Simulation summary

DFT-r2SCAN predicts that Ti3Nb2N5 [Immm] ((001) biaxial strain, ε_∥ = +2%, ε_⊥ = 0) (remark: doubtful) has an E_strained − E_unstrained of 16.32 meV atom⁻¹.
PET-OMat-S (machine-learned potential) predicts that Ni3Fe [R-3m] (-3.6% uniaxial strain along [0001], other dimensions held) has an E_strained − E_unstrained of 14.56 meV atom⁻¹ and an axial stress under uniaxial loading (tensile positive) of -9.765 GPa.
DFT-r2SCAN gives Cd4HgSe2Te3 [Imm2] (ε_biax = +0.5% in the (100) plane) an E_strained − E_unstrained of 0.339 meV atom⁻¹ and an avg. in-plane stress (+ = tension) of 0.344 GPa.
DFT-PBEsol predicts that Cu2ZnHfS4 [I-4] (+2% uniaxial strain along [110], other dimensions held) has an E_strained − E_unstrained of 2.508 meV atom⁻¹ and an axial stress under uniaxial loading (tensile positive) of 2.230 GPa.
DFT-PBEsol predicts that GaAlP2 [P3m1] (+2% [1-100] uniaxial strain, lateral dimensions fixed) has an E_strained − E_unstrained of 3.890 meV atom⁻¹ and an axial stress under uniaxial loading (tensile positive) of 3.017 GPa.
DFT-PBEsol gives Ti4AlN3 MAX phase (ε_biax = +2% in the (0001) plane) an E_strained − E_unstrained of 12.58 meV atom⁻¹ and an avg. in-plane stress (+ = tension) of 8.812 GPa.
DFT-PBEsol predicts that WSiGe [P3212] (+1.5% uniaxial strain along [0001]) has an E_strained − E_unstrained of 2.891 meV atom⁻¹ and an axial stress under uniaxial loading (tensile positive) of 4.342 GPa.
DFT-PBE predicts that a nanosheet of BiSb3Se2Te4 (uniaxial strain of +1.6% in the sheet plane, transverse to the shortest primitive vector) has an E_strained − E_unstrained of 1.567 meV atom⁻¹ and a uniaxial stress (tension positive) of 0.979 N/m.
PET-OMAD-S (machine-learned potential) predicts that TaRu2Al [P4/mmm] (+1.5% [100]/[001] shear strain) has an E_strained − E_unstrained of 1.169 meV atom⁻¹ and a shear stress component of 1.730 GPa.
GFN1-xTB (tight binding) predicts that InAl3PAs3 [Pm] (-0.8% uniaxial deformation along [001]) has an E_strained − E_unstrained of 0.214 meV atom⁻¹ and an axial stress under uniaxial loading (tensile positive) of -0.409 GPa.
PET-OMat-S (machine-learned potential) predicts that Ta4NbCr3C4 [Pm] (+5.4% [001]/[010] shear strain) has an E_strained − E_unstrained of 16.33 meV atom⁻¹ and a shear stress component of 7.725 GPa.
PET-MAD-S 1.6 (machine-learned potential) predicts that tausonite (strontium titanium oxide) (ε_biax = +1% in the (001) plane) has an E_strained − E_unstrained of 2.629 meV atom⁻¹ and an avg. in-plane stress (+ = tension) of 3.494 GPa.
DFT-PBEsol predicts that SnSi5C6 [P3m1] (+4.5% [0001] uniaxial strain, lateral dimensions fixed) has an E_strained − E_unstrained of 32.67 meV atom⁻¹ and an axial stress under uniaxial loading (tensile positive) of 19.96 GPa.
Stillinger-Weber (force field) gives a nanosheet of WMoS4 (uniaxial strain of +1.5% in the sheet plane, transverse to the shortest primitive vector) an E_strained − E_unstrained of 2.134 meV atom⁻¹ and a uniaxial stress (tension positive) of 1.607 N/m.
DFT-PBE gives HfZrTi2S8 [Cmm2] (+1% biaxial strain in the (001) plane) an E_strained − E_unstrained of 1.585 meV atom⁻¹ and an avg. in-plane stress (+ = tension) of 1.264 GPa.
MEAM (force field) predicts that MnCoNi2 [Pmmm] ((010) biaxial strain, ε_∥ = +1.5%, ε_⊥ = 0) has an E_strained − E_unstrained of 5.855 meV atom⁻¹ and an avg. in-plane stress (+ = tension) of 5.325 GPa.
CHGNet 0.3.0 (machine-learned potential) gives VRuO4 [Cmmm] (+2.4% uniaxial strain along [001], other dimensions held) (remark: doubtful: it relaxed to a cell whose proportions differ from the given one's by over 8%) an E_strained − E_unstrained of 5.899 meV atom⁻¹ and an axial stress under uniaxial loading (tensile positive) of 7.207 GPa.
DFT-PBE gives indium monophosphide ((001) biaxial strain, ε_∥ = +1%, ε_⊥ = 0) an E_strained − E_unstrained of 2.109 meV atom⁻¹ and an avg. in-plane stress (+ = tension) of 1.266 GPa.
rigid-ion Morse (force field) predicts that Zr3SiO8 [P-43m] (+1.2% uniaxial deformation along [110]) has an E_strained − E_unstrained of 0.601 meV atom⁻¹ and an axial stress under uniaxial loading (tensile positive) of 1.436 GPa.
PET-OMAD-S (machine-learned potential) predicts that ScCu2GaO4 [P312] (-1.5% biaxial strain in the (0001) plane) has an E_strained − E_unstrained of 3.897 meV atom⁻¹ and an avg. in-plane stress (+ = tension) of -3.665 GPa.
DFT-PBE gives InGaPSb [P3m1] (ε_biax = +1% in the (0001) plane) an E_strained − E_unstrained of 1.764 meV atom⁻¹ and an avg. in-plane stress (+ = tension) of 1.235 GPa.
SevenNet-l3i5 (machine-learned potential) predicts that Ag5NiSn2 [Pmm2] (+6.75% [001]/[010] shear strain) has an E_strained − E_unstrained of 3.934 meV atom⁻¹ and a shear stress component of 1.033 GPa.
PET-OMAD-S (machine-learned potential) gives Ga2AlP2As [P3m1] (-1.2% biaxial strain in the (0001) plane) an E_strained − E_unstrained of 3.231 meV atom⁻¹ and an avg. in-plane stress (+ = tension) of -2.079 GPa.
MEAM (force field) predicts that Co3Pd [Imm2] (ε_biax = -3.6% in the (010) plane) has an E_strained − E_unstrained of 55.26 meV atom⁻¹ and an avg. in-plane stress (+ = tension) of -21.93 GPa.
DFT-PBE predicts that Mo3IrO8 [R-3] ((0001) biaxial strain, ε_∥ = -2.4%, ε_⊥ = 0) (remark: doubtful) has an E_strained − E_unstrained of 24.84 meV atom⁻¹.
SevenNet-0 (machine-learned potential) predicts that rhombohedral silver bismuth diselenide (ε_biax = -2.4% in the (11-20) plane) has an E_strained − E_unstrained of 6.488 meV atom⁻¹ and an avg. in-plane stress (+ = tension) of -1.746 GPa.
DFT-PBEsol gives lithium hexafluoroplatinate(IV) [P4_2/mnm] (ε_biax = +1% in the (001) plane) an E_strained − E_unstrained of 0.168 meV atom⁻¹ and an avg. in-plane stress (+ = tension) of 1.004 GPa.
PET-OMAD-S (machine-learned potential) predicts that 2H-SiGe (-1.2% uniaxial deformation along [11-20]) has an E_strained − E_unstrained of 1.266 meV atom⁻¹ and an axial stress under uniaxial loading (tensile positive) of -1.588 GPa.
SevenNet-l3i5 (machine-learned potential) gives Y3InN4 [R-3m] (-2.4% uniaxial deformation along [0001]) an E_strained − E_unstrained of 6.287 meV atom⁻¹ and an axial stress under uniaxial loading (tensile positive) of -5.787 GPa.
PET-MAD-S 1.6 (machine-learned potential) gives Li3N [P6/mmm] (+3% biaxial strain in the (10-10) plane) an E_strained − E_unstrained of 7.898 meV atom⁻¹ and an avg. in-plane stress (+ = tension) of 3.682 GPa.
DFT-PBEsol predicts that barium metaantimonate [P-31m] ((0001) biaxial strain, ε_∥ = +1.6%, ε_⊥ = 0) has an E_strained − E_unstrained of 7.090 meV atom⁻¹ and an avg. in-plane stress (+ = tension) of 4.473 GPa.
MACE-MPA-0 (machine-learned potential) predicts that AgCuAs2S2 [Pmn2_1] ((001) biaxial strain, ε_∥ = +1%, ε_⊥ = 0) has an E_strained − E_unstrained of 1.352 meV atom⁻¹ and an avg. in-plane stress (+ = tension) of 0.957 GPa.